Simulation summary

r²SCAN with HSE06 band edges gives a N vacancy (V_N) in alpha-NaFeO2-type HfSrN2 (remark: further charges may be stable) a transition level above valence band (+3/+2) of 0.55 eV and a transition level below conduction band (+3/+2) of 0.64 eV.
DFT (r2SCAN) gives intermetallic Ba7Al13 (10-11) in P-3m1 (terminated by Ba over Ba and Al) a work function of 1.86 eV.
DFT (r2SCAN) predicts that intermetallic Mg4PdPt2Ag (10-11) in R-3m (terminated by Mg over Pt, Mg and Pd and, on the other side, terminated by Ag over Mg) has a mean surface energy of 1.37 J/m² and a mean tensile surface stress averaged over directions of 1.4 N/m.
r²SCAN+rVV10 gives the thallium thorium selenide Tl4ThSe4 in C2/m a nearest neighbours (Th–Se) of 2.89 Å and a nearest neighbours (Tl–Se) of 3.01 Å.